First-principles data

1. orthorhombic Sr2MgIr4Sb3 [No. 21], Pt incorporated on the Ir sublattice (Pt_Ir) (site 1 of 3), 1 in every 12 substituted: DFT (r2SCAN) lattice constant a 6.234 Å, b-axis length 6.215 Å, cell length c 11.12 Å, average of the 4 shortest interatomic distances from the doping site 2.687 Å, atomic volume change ΔΩ/Ω0 0.501 %
2. trigonal Sc2Se [No. 164], P incorporated on the Se sublattice (P_Se), 1 in every 9 substituted: DFT (r2SCAN) lattice constant a 3.645 Å, cell length c 5.932 Å, average of the 6 shortest interatomic distances from the doping site 2.596 Å, atomic volume change ΔΩ/Ω0 -0.159 %
3. tetragonal FeRh2S4 [No. 141], In incorporated on the Fe sublattice (In_Fe), 1 in every 4 substituted: DFT-PBEsol (remark: doubtful) lattice constant a 6.893 Å, cell length c 9.784 Å, average of the 4 shortest interatomic distances from the doping site 2.461 Å, atomic volume change ΔΩ/Ω0 8.217 %
4. orthorhombic Y5PtTe4 [No. 69]: DFT (r2SCAN) lattice constant a 6.039 Å, b-axis length 6.042 Å, cell length c 31.13 Å
5. RhCo3 [P63/mmc]: DFT-PBEsol lattice constant a 5.079 Å, cell length c 4.059 Å, theoretical density 10.24 g cm⁻³, mean NN distance 2.475 Å, shortest interatomic distance 2.455 Å
6. orthorhombic LuCuPbSe3 [No. 63], Zr incorporated on the Lu sublattice (Zr_Lu), 1 in every 6 substituted: DFT (r2SCAN) lattice constant a 3.995 Å, b-axis length 13.55 Å, cell length c 10.37 Å, average of the 6 shortest interatomic distances from the doping site 2.757 Å, atomic volume change ΔΩ/Ω0 -0.666 %
7. trigonal Ti4Cr2C3N3 [No. 156]: DFT (r2SCAN) lattice constant a 3.023 Å, cell length c 14.55 Å
8. tetragonal ScRhAu2 [No. 123], Lu incorporated on the Sc sublattice (Lu_Sc), 1 in every 8 substituted: DFT (r2SCAN) lattice constant a 3.965 Å, cell length c 4.238 Å, average of the 12 shortest interatomic distances from the doping site 2.898 Å, atomic volume change ΔΩ/Ω0 0.720 %
9. cubic potassium niobate [No. 221]: hybrid DFT (HSE06) lattice constant a 3.980 Å, theoretical density 4.741 g cm⁻³, mean NN distance 2.155 Å, K–neighbour distance averaged over the 12 closest atoms 2.814 Å; vs experimental value: a = 4.02 Å (E2_1 (perovskite type)), density 4.634 g/cm³ (cubic perovskite, calculated from crystal structure)
10. HgAsP, thin (11-20)-oriented layer, film thickness ~9 Å, plane indexed on the ordered lattice: DFT-PBEsol lattice constant a 5.876 Å, b-axis length 7.367 Å, mean NN distance 2.474 Å, vertical height h between the lowest and highest atoms 7.383 Å
11. D022 NbPd3, Zn incorporated on the Pd sublattice (Zn_Pd) (site 2 of 2), 1 in every 27 substituted: DFT (r2SCAN) lattice constant a 3.883 Å, cell length c 8.095 Å, average of the 12 shortest interatomic distances from the doping site 2.773 Å, atomic volume change ΔΩ/Ω0 -0.080 %
12. rhombohedral MgV2O4 [No. 160], Au incorporated on the Mg sublattice (Au_Mg) (4-fold site), 1 in every 4 substituted: DFT (r2SCAN) lattice constant a 5.882 Å, cell length c 15.12 Å, average of the 4 shortest interatomic distances from the doping site 2.200 Å, atomic volume change ΔΩ/Ω0 2.558 %
13. orthorhombic VIr5 [No. 38]: DFT (r2SCAN) lattice constant a 4.339 Å, b-axis length 8.201 Å, cell length c 4.736 Å, theoretical density 19.94 g cm⁻³, mean NN distance 2.683 Å, V–neighbour distance averaged over the 12 closest atoms 2.708 Å
14. tetragonal Fr2MnCl4 [No. 139], S incorporated on the Cl sublattice (S_Cl) (next to 1 Mn), 1 in every 16 substituted: hybrid DFT (HSE06) lattice constant a 5.218 Å, cell length c 17.27 Å, mean dopant–nearest-neighbour distance 2.271 Å, atomic volume change ΔΩ/Ω0 -0.547 %
15. monoclinic Pb3Bi2S6 [No. 12], Sn incorporated on the Bi sublattice (Sn_Bi) (site 2 of 2), 25% Sn substitution: DFT (r2SCAN) lattice constant a 13.41 Å, b-axis length 4.111 Å, cell length c 21.13 Å, average of the 6 shortest interatomic distances from the doping site 2.761 Å, atomic volume change ΔΩ/Ω0 -1.194 %
16. La3ScO6 [Amm2], F substituting for O (next to 2 Sc), 1 in 18: hybrid DFT (HSE06) lattice constant a 3.948 Å, b-axis length 9.481 Å, cell length c 8.398 Å, average of the 2 shortest interatomic distances from the doping site 2.111 Å, atomic volume change ΔΩ/Ω0 0.690 %